First-principles data

We ran r2SCAN+rVV10 on the etch step (*O)2SiF2 + CF4(g) → (*O)SiF3 + *OCF3 (CF4 breaking the Si-O back bond) on geminal-silanol-terminated α-quartz SiO₂(0001) (9.7 OH nm⁻²) (1.44 nm² cell) (remark: charges from the smooth valence density) and found that its Bader effective charge of the reacting O atom at the reaction's saddle point is -1.51 e, its Bader effective charge of the reacting Si atom at the reaction's saddle point is 3.28 e, its Bader effective charge of the reacting C atom at the reaction's saddle point is 2.60 e and its Bader effective charge of the reacting F atom at the reaction's saddle point is -0.85 e. We ran r2SCAN ΔSCF on r2SCAN+rVV10 geometries on a Cl atom (bonded to 3 Ir of the surface; one of 2 alike) of reacted SOCl2 (split into OS (on Ir) and 2 × Cl (on Ir)) on adsorbate-free Ir(111) (coverage 0.98 per nm²) (remark: other products may be lower) and found that its binding energy of the Cl 2p3/2 photoemission line (zero at the Fermi level, calibrated using one measured line) is 198.69 eV.